## LiAg5F6 (C2/m)
r2SCAN shifted to the HSE06 gap results
refractive index extrapolated to infinite wavelength: 1.90
high-frequency dielectric constant: 3.61
index of refraction at 589 nm: 1.98
optical anisotropy Δn in the long-wavelength limit: 0.032
birefringence value (Δn) at λ = 589 nm: 0.035
direct absorption onset at α = 1 μm⁻¹: 2.82 eV

## Y₂CoC (Immm, #71)
DFT (r2SCAN) results
mean combined spin moment of each Co atom and the polarization it induces: 1.13 μ_B

## BaIn₂ThBr₈ (Pmmm, #47)
r2SCAN+rVV10 results
energy above the hull (EAH): 67 meV per atom
E_coh: 3.79 eV per atom
calculated density: 4.90 g/cm^3
SOC-corrected formation energy: -1.638 eV per atom

## Na₂TlTiCl₆ (P1, #1)
r2SCAN+U+rVV10 shifted to the HSE06 gap results
real part of the refractive index at 589 nm with the electric field 65° off the a axis: 1.84
refractive index at 589 nm at 19° to the c axis: 1.85
589 nm refractive index along an indicatrix axis inclined at 22° to b: 1.86

## Cu2HfIn (P63/mmc)
DFT (r2SCAN) results
ΔEf: -0.21 eV per atom

## FrAuPo₂ (P4/mbm, #127)
r2SCAN+rVV10 results
ΔEf: -0.44 eV per atom

## Cs₂Cu₃InF₁₂ (C2/m, #12)
DFT (r2SCAN) results
V/N: 15.8 Å^3/atom

## Ba₄CuAg₃ (Pmm2, #25)
DFT (r2SCAN) results
Cu-site Vzz: -2.89 ×10²¹ V/m²
(Vxx − Vyy)/Vzz at the Cu site: 0.96
magnitude of e²qQ/h at the Cu site: 15.4 MHz
highest zero-field quadrupole resonance frequency of the Cu nuclei: 8.79 MHz

## LiAgCoCl₆ (C2/c, #15)
r2SCAN+U results
Li-site Vzz: 0.06 ×10²¹ V/m²
(Vxx − Vyy)/Vzz at the Li site: 0.21
magnitude of e²qQ/h at the Li site: 0.061 MHz
highest zero-field quadrupole resonance frequency of the Li nuclei: 0.031 MHz
Ag-site Vzz: -9.57 ×10²¹ V/m²
(Vxx − Vyy)/Vzz at the Ag site: 0.17

## ZrNi2Zn (P63/mmc)
DFT (r2SCAN) results
interband ε2 at 0.5 eV: 76
interband ε2 at 0.75 eV: 49
interband ε2 at 1 eV: 23
interband ε2 at 1.25 eV: 23
interband ε2 at 1.5 eV: 25
interband ε2 at 2 eV: 16

## Th₂RhB₁₀ (Pbam, #55)
DFT (r2SCAN) results
DOS at the Fermi level: 0.18 per eV per atom

## AgMnV₂O₇ (C2, #5)
r2SCAN+U results
occupation n_4d per Ag atom: 9.8
normalized first moment of the occupied Ag 4d projected density of states about the VBM: -1.77 eV
occupation n_3d per Mn atom: 4.8
normalized first moment of the occupied Mn 3d projected density of states about the VBM: -4.16 eV
occupation n_3d per V atom: 2.9
normalized first moment of the occupied V 3d projected density of states about the VBM: -4.51 eV

## Ag₂GeSbTe₄ (P2/m, #10)
r2SCAN+rVV10 results
bulk elastic modulus: 62 GPa

## Sc4Co3Au (P4/mmm)
DFT (r2SCAN) results
magnitude of the Co spin magnetic moment with spin-orbit coupling: 1.28 μ_B

## ordered Mg₁.₅Zn₃.₅Au (R3̄m, #166)
DFT (r2SCAN) results
unscreened Drude plasma frequency ħω_p: 5.08 eV
unscreened plasma energy (minimum over polarisation directions): 4.78 eV
energy of the lowest-lying plasmon: 11.02 eV
plasmonic quality factor −ε1/ε2 at 633 nm: 0.78
total solar absorptance of an opaque surface: 23 %
fraction of daylight transmitted by a 10-nm-thick film: 14 %

## Hf₂CuGe (P2₁/m, #11)
DFT (r2SCAN) results
interband ε2 at 0.5 eV: 55
interband ε2 at 0.75 eV: 36
interband ε2 at 1 eV: 22
interband ε2 at 1.25 eV: 21
interband ε2 at 1.5 eV: 17
interband ε2 at 2 eV: 13

## Sc6Ni5Ru (Cmmm)
DFT (r2SCAN) results
Ru-site Vzz: -0.92 ×10²¹ V/m²
(Vxx − Vyy)/Vzz at the Ru site: 0.07
magnitude of e²qQ/h at the Ru site: 10.2 MHz
highest zero-field quadrupole resonance frequency of the Ru nuclei: 3.07 MHz

## C₁₅H₁₄BrN₂O₃V (Pc, #7)
hybrid DFT (HSE06) results
calculated smallest direct gap: 3.38 eV
calculated band gap with SOC: 3.37 eV

## Sc₂Fe₂Co₁₅ (R3̄m, #166)
DFT (r2SCAN) results
DOS at the Fermi level: 0.68 per eV per atom

## BaSnTe₂F (P4/nmm, #129), 119Sn Mössbauer spectroscopy
r2SCAN+rVV10 results
Sn Mössbauer shift δ (w.r.t. CaSnO₃ or SnO₂): 2.75 mm/s
Mössbauer quadrupole splitting of tin: 1.31 mm/s
Sn-site Vzz: -15.8 ×10²¹ V/m²
(Vxx − Vyy)/Vzz at the Sn site: 0.00

## Sc₄NiPt₂Ag (R3̄m, #166)
DFT (r2SCAN) results
reflectivity (450 nm): 26 %
reflectivity (550 nm): 37 %
reflectivity (633 nm): 48 %
reflectivity (650 nm): 51 %

## MnFeCoSb (F4̄3m, #216)
DFT (r2SCAN) results
Mn 3d projected DOS at the Fermi level (states/eV per Mn atom): 0.36
Fe 3d projected DOS at the Fermi level (states/eV per Fe atom): 0.89
Co 3d projected DOS at the Fermi level (states/eV per Co atom): 0.32
Sb 5s projected DOS at the Fermi level (states/eV per Sb atom): 0.013
Sb 5p projected DOS at the Fermi level (states/eV per Sb atom): 0.13

## Mg₂Rh₃As (R3̄m, #166)
DFT (r2SCAN) results
interband ε2 at 3 eV: 9.6
interband ε2 at 5 eV: 4.8

## Rb₂Na₂CeS₄ (C2/m, #12)
r2SCAN + spin-orbit coupling results
SOC-induced valence-band spin splitting: 0.00 meV
k-linear spin-splitting coefficient of the valence band: 0.00 eV Å
conduction-band spin splitting: 0.00 meV
spin-splitting parameter α of the conduction band: 0.00 eV Å

## Eu(H₂SO₄)₂(HSO₄)₂ (P1̄, #2)
r2SCAN+rVV10 results
ΔEf: -1.49 eV per atom

## Cs₃Ga₄Al₅ (I4̄m2, #119)
DFT (r2SCAN) results
Ga-site Vzz: 9.72 ×10²¹ V/m²
(Vxx − Vyy)/Vzz at the Ga site: 0.45
magnitude of e²qQ/h at the Ga site: 40.2 MHz
highest zero-field quadrupole resonance frequency of the Ga nuclei: 20.8 MHz

## CaPu(PO₄)₂ (C2/m, #12)
DFT (r2SCAN) results
volume magnetization μ0M: 0.29 T

## MgTi5Pt6 (Immm)
DFT (r2SCAN) results
net magnetization: 0.00 Bohr magnetons per atom

## Ag₃PuBr₇ (Cm, #8)
r2SCAN+rVV10 results
distance between the nearest silver and bromine atoms: 2.55 angstrom
distance between the nearest plutonium and bromine atoms: 2.73 angstrom

## LaPdScS3 (P21/m)
DFT (r2SCAN) results
DOS at the Fermi level: 0.097 per eV per atom

## CoNi₄Pt₃ (P4/mmm, #123)
DFT (r2SCAN) results
total DOS at the Fermi energy calculated with SOC: 1.11 per eV per atom
binding energy per atom relative to free atoms (SOC included): 4.86 eV per atom

## C₁₅H₁₂N₄ (P1̄, #2)
r2SCAN+rVV10 results
occupation n_2p per C atom: 2.8
normalized first moment of the occupied C 2p projected density of states about the VBM: -4.16 eV
occupation n_1s per H atom: 0.7
normalized first moment of the occupied H 1s projected density of states about the VBM: -4.66 eV
occupation n_2p per N atom: 3.5
normalized first moment of the occupied N 2p projected density of states about the VBM: -2.59 eV